{"formula": "orthorhombic IrSi", "sg": "Pnma", "case": "Mo on the Ir site, rich limits from the elemental reference phases or the onset of spontaneous vacancy formation, neglecting secondary compound phases", "xc": "PBEsol on r²SCAN geometries", "remark": "not checked against measurements", "solution energy of Mo under Ir-rich conditions, relative to bulk Mo [eV]": 1.37, "solution energy of Mo under Si-rich conditions, relative to bulk Mo [eV]": -0.08}
{"formula": "excess Ga atom in non-crystalline Ti38B25N37", "case": "relaxed from the largest voids, site-averaged", "xc": "RPBE on r²SCAN geometries", "remark": "not checked against measurements; a learned potential made the glass", "E_sol vs. bulk Ga [eV]": 1.27}
{"formula": "cubic Mo3Al", "sg": "Pm-3n", "case": "Os on the Al site, rich limits from the elemental reference phases or the onset of spontaneous vacancy formation, neglecting secondary compound phases", "xc": "RPBE on r²SCAN geometries", "remark": "not checked against measurements", "solution energy of Os under Mo-rich conditions, relative to bulk Os [eV]": 0.54, "solution energy of Os under Al-rich conditions, relative to bulk Os [eV]": 1.46}
{"formula": "RuSi", "sg": "Pm-3m", "case": "Ti on Ru's site", "xc": "PBEsol on r²SCAN geometries", "remark": "not checked against measurements", "defect formation energy of dissolved Ti, chemical potentials fixed by bulk Ti and bulk Ru [eV]": 1.23}
{"formula": "trigonal Ni2Al3", "sg": "P-3m1", "case": "Co on the Ni site", "xc": "RPBE on r²SCAN geometries", "remark": "not checked against measurements", "defect formation energy of dissolved Co, chemical potentials fixed by bulk Co and bulk Ni [eV]": 0.36}
{"formula": "hexagonal TaB2", "sg": "P6/mmm", "case": "O bound to the B vacancy, O coordinated by 1 B, vacancy formation energy included, O from H2O releasing H2, removed B referenced to elemental B", "xc": "DFT (r2SCAN)", "remark": "not checked against measurements; the real crystal is probably full of vacancies, unlike this ideal one", "energy of solution ΔE_sol (ZPE not included) [eV]": 2.82, "E_sol (with ZPE) [eV]": 2.62}
{"formula": "NbAl3", "sg": "I4/mmm", "case": "Ru on Nb's site, rich limits set by the pure elements or spontaneous vacancies, ignoring other compounds", "xc": "DFT (r2SCAN)", "remark": "not checked against measurements", "solution energy of Ru under Nb-rich conditions, relative to bulk Ru [eV]": 0.67, "solution energy of Ru under Al-rich conditions, relative to bulk Ru [eV]": -1.25}
{"formula": "excess Bi atom in non-crystalline Ru70Ta30", "case": "relaxed from the largest voids, site-averaged", "xc": "DFT (r2SCAN)", "remark": "not checked against measurements; a learned potential made the glass", "E_sol vs. bulk Bi [eV]": 1.78, "E_sol(TS) of the lowest-barrier hop, ref. bulk Bi [eV]": 3.44}
{"formula": "hexagonal TaN", "sg": "P-62m", "case": "Hf on the Ta site, most stable of the symmetry-inequivalent sites, chemical-potential limits from the pure elements or the onset of spontaneous vacancies, other compounds neglected", "xc": "DFT (r2SCAN)", "remark": "not checked against measurements; may not be converged with the cell's size", "solution energy of Hf under Ta-rich conditions, relative to bulk Hf [eV]": -1.50, "solution energy of Hf under N-rich conditions, relative to bulk Hf [eV]": -4.20}
{"formula": "hexagonal Pd2Si", "sg": "P-62m", "case": "Bi on the Si site, most stable of the symmetry-inequivalent sites, chemical-potential limits from the pure elements or the onset of spontaneous vacancies, other compounds neglected", "xc": "PBEsol on r²SCAN geometries", "remark": "not checked against measurements", "solution energy of Bi under Pd-rich conditions, relative to bulk Bi [eV]": -0.39, "solution energy of Bi under Si-rich conditions, relative to bulk Bi [eV]": 1.91}
{"formula": "Ni3Al", "sg": "Pm-3m", "case": "interstitial S, most stable site, S next to 6 Ni, S taken from S2 gas", "xc": "DFT (r2SCAN)", "remark": "not checked against measurements; run without spin, though r2SCAN would give the crystal moments", "energy of solution ΔE_sol (ZPE not included) [eV]": 0.65, "E_sol (with ZPE) [eV]": 0.72}
{"formula": "orthorhombic Mo2C", "sg": "Pbcn", "case": "Cl bound to the Mo vacancy, Cl at Mo vacancy, 3 Mo and 4 C neighbours, host C displaced off lattice sites, vacancy formation included, Cl from HCl releasing H2, elemental Mo reference", "xc": "DFT (r2SCAN)", "remark": "not checked against measurements", "energy of solution ΔE_sol (ZPE not included) [eV]": 4.35, "E_sol (with ZPE) [eV]": 4.36}